AlAs₃Ga₃N in Pmm2, orthorhombic was studied in r²SCAN+SOC, where its enthalpy of formation equals -0.33 eV atom⁻¹.